{"compound": "SnSb2Te4", "space_group": "R-3m, rhombohedral", "system": "substitutional vanadium impurity at the Sb site, 1 out of 8", "method": "r2SCAN+rVV10", "lattice constant a [angstrom]": 4.304, "c lattice constant [angstrom]": 41.53, "doped-site bond distance d_avg, averaged over the 6 nearest neighbours [angstrom]": 2.874, "relative variation of the volume per atom [%]": -2.611}
{"compound": "Nb5Cr", "space_group": "Cmmm, orthorhombic", "system": "Zr_Nb center (site 2 of 3), with 2.22% zirconium", "method": "r2SCAN meta-GGA", "lattice constant a [angstrom]": 4.655, "lattice constant b [angstrom]": 13.55, "c lattice constant [angstrom]": 3.237, "doped-site bond distance d_avg, averaged over the 14 nearest neighbours [angstrom]": 3.048, "relative variation of the volume per atom [%]": 0.326}